Calculated properties

Compound  Space group  System  Method  Remark  Result  experiment
TiMoN2  R-3m  at 12 GPa  DFT-r2SCAN  -  electronic density of states near the Fermi level (within about 0.2 eV) 0.485 states/eV per atom; average vF 5.742 10⁵ m/s  -
TiSi  Cmmm  -1.5% biaxial strain in the (001) plane  LAK  -  electronic density of states near the Fermi level (within about 0.2 eV) 0.514 states/eV per atom; elastic strain energy 4.112 meV per atom; mean in-plane normal stress in the tension-positive convention -2.760 GPa  -
BaSi2  P6/mmm, no. 191  -  WC  -  electronic density of states near the Fermi level (within about 0.2 eV) 0.591 states/eV per atom; average vF 5.485 10⁵ m/s  -
MoVSe5  I4mm, no. 107  -  revPBE  -  electronic density of states near the Fermi level (within about 0.2 eV) 0.677 states/eV per atom  -
TiSnTe4  P-3m1, no. 164  -  LDA (VWN)  -  electronic density of states near the Fermi level (within about 0.2 eV) 0.551 states/eV per atom  -
FeNi  P-6m2, no. 187  -  DFT-PBE  -  electronic density of states near the Fermi level (within about 0.2 eV) 0.902 states/eV per atom; average vF 3.231 10⁵ m/s; spin polarisation of the electronic states near the Fermi level -42.32 %; maximum site-projected spin moment 2.384 Bohr magnetons  Fe0.5Ni0.5 (alloy, Fm-3m): ordered moment 2.6 μB (for Fe, neutron diffraction and magnetometry)
CuPdV2Sc2  P4/mmm, no. 123  -  DFT-PBE  -  electronic density of states near the Fermi level (within about 0.2 eV) 0.844 states/eV per atom  -
CoPt3GeSi3  Pm, no. 6  -1.5% biaxial strain in the (001) plane, other dimensions held  DFT-r2SCAN  -  electronic density of states near the Fermi level (within about 0.2 eV) 0.262 states/eV per atom; elastic strain energy 9.593 meV per atom; mean in-plane normal stress in the tension-positive convention -7.223 GPa  -
FeCo3  C2/m, no. 12  -1.2% biaxial strain in the (001) plane  DFT-PBEsol  -  electronic density of states near the Fermi level (within about 0.2 eV) 0.975 states/eV per atom; average vF 2.955 10⁵ m/s; spin polarisation of the electronic states near the Fermi level -49.21 %; maximum site-projected spin moment 2.410 Bohr magnetons; mean in-plane normal stress in the tension-positive convention -4.336 GPa  -
PbSiPAs  R3m, no. 160  at 4 GPa  r2SCAN+rVV10  doubtful  electronic density of states near the Fermi level (within about 0.2 eV) 0.276 states/eV per atom  -
NbTiPb2O6  P4/mmm, no. 123  -  DFT-PBEsol  -  electronic density of states near the Fermi level (within about 0.2 eV) 0.240 states/eV per atom; maximum site-projected spin moment 0.001 Bohr magnetons  -
Tl4Pt  Im-3m, no. 229  at 2 GPa  AM05  -  electronic density of states near the Fermi level (within about 0.2 eV) 0.576 states/eV per atom  -